Calculated properties

Q: What does RPBE give for interstitial H at the Σ9 (221)[1-10] STGB in NiAl (CsCl type) (areal solute density 1/0.74 nm⁻²) (remark: not checked against measurements; the cut leaves faces that lie above the crystal's plain ones)?
A: The Rice-Wang embrittlement energy per solute atom, signed negative for embrittlers and positive for cohesion enhancers, solute at its lowest-energy site on either fracture surface is -0.82 eV.

Task: estimate the harmonic transition-state theory on optB88-vdW//rev-vdW-DF2 result for HCHO* dissociation to CH2* + O* at the (0001) surface of cobalt (remark: the same calculation in rev-vdW-DF2 missed its lab check on barriers).
Answer: log10 of the forward rate coefficient in s⁻¹ at 200 °C 6.4, log10 of the forward rate coefficient in s⁻¹ at 300 °C 7.6, log10 of the forward rate coefficient in s⁻¹ at 400 °C 8.4, 300 °C reverse rate constant per site at unit coverages, log10(k/s⁻¹) 0.6 and log10 of the reaction probability per gas-surface collision at 300 °C -0.9

Q: What does PBEsol give for a 3-atom Ru cluster on monolayer 1T-HfS2 (unreacted with the surface) (remark: the same calculation in r2SCAN+rVV10 missed its lab check; a much lower form may have been missed; rests on an intact structure that is metastable against reacting with the surface; the heaped form may be barely stable, or a saddle)?
A: The energy of the heaped or upright form less the flat-lying form is 5.52 eV.

Q: What does harmonic transition-state theory on optB88-vdW//rev-vdW-DF2 give for conversion of surface-bound cyclo[CCH2CH2CH(O)CHCH2CH2CH] to cyclo[CCH(O)CH2CH2CCHCH2CH2] by O adatoms, with OH* as co-product, on Ru(0001) (remark: the same calculation in rev-vdW-DF2 missed its lab check on barriers)?
A: The log10 of the forward reaction rate per site in s⁻¹ at unit coverages and 200 °C is -0.8, the log10 of the forward reaction rate per site in s⁻¹ at unit coverages and 300 °C is 1.7, the log10 of the forward reaction rate per site in s⁻¹ at unit coverages and 400 °C is 3.4 and the 300 °C reverse rate constant per site at unit coverages, log10(k/s⁻¹) is 5.4.